DFT results

crystal & symmetry & case & functional & result \\
\hline
InNiF$_{6}$ & R$\bar{3}$, No. 148 & uniaxial strain ε = -1.5% along [0001] & PET-OMat-S (machine-learned potential) & strain energy 0.376 meV per atom; tension-positive uniaxial stress -0.515 GPa \\
CdGa$_{4}$P$_{4}$Se & R3m, No. 160 & +1% axial strain along [0001] at fixed cross-section & GGA-PBEsol & strain energy 1.064 meV per atom; tension-positive uniaxial stress 1.582 GPa \\
TiPt$_{5}$P & P4/mmm, No. 123 & [110], [001] shear strain component = +1.5% & MACE-MPA-0 (machine-learned potential) & strain energy 0.540 meV per atom; τ 0.748 GPa \\
B1 magnesia & - & [001], [110] shear strain component = +4.5% & PET-MAD-S 1.6 (machine-learned potential) & strain energy 9.261 meV per atom; τ 7.109 GPa \\
CdZn$_{3}$Se$_{3}$Te & Pmm2, No. 25 & +2.4% axial strain along [010] at fixed cross-section & DFT-LDA & strain energy 4.412 meV per atom; tension-positive uniaxial stress 2.358 GPa \\
niobium gallium carbide MAX phase & - & (10$\bar{1}$0) in-plane biaxial strain of +2.4%, no out-of-plane cell relaxation & CHGNet 0.3.0 (machine-learned potential) & strain energy 12.28 meV per atom; direction-averaged in-plane stress σ$_{ip}$ (positive for tension) 5.495 GPa \\
BaWF$_{6}$ & Fm$\bar{3}$m, No. 225 & +2% axial strain along [001] at fixed cross-section & vdW-DF3-opt1 & strain energy 3.071 meV per atom; tension-positive uniaxial stress 1.991 GPa \\
ceria (cerium dioxide) & Fm$\bar{3}$m, No. 225 & ε$_{biax}$ = +1.5% in the (111) plane & optPBE-vdW & strain energy 3.558 meV per atom; direction-averaged in-plane stress σ$_{ip}$ (positive for tension) 2.947 GPa \\
hafnium germanate & I4$_{1}$/a, No. 88 & uniaxial strain ε = +1.2% along [100] & r²SCAN & strain energy 1.540 meV per atom; tension-positive uniaxial stress 3.998 GPa \\
InGa$_{6}$P$_{7}$ & R3m, No. 160 & ε$_{biax}$ = +2% in the (0001) plane & r²SCAN & strain energy 9.642 meV per atom; direction-averaged in-plane stress σ$_{ip}$ (positive for tension) 3.552 GPa \\
CsAuF6 & R-3 & -3% biaxial strain in the (10-10) plane & vdW-DF-C09 & strain energy 6.340 meV per atom; direction-averaged in-plane stress σ$_{ip}$ (positive for tension) -2.230 GPa \\
Ge$_{6}$SiC & R3m, No. 160 & +1% axial strain along [0001] at fixed cross-section & MACE-MPA-0 (machine-learned potential) & strain energy 0.791 meV per atom; tension-positive uniaxial stress 1.242 GPa \\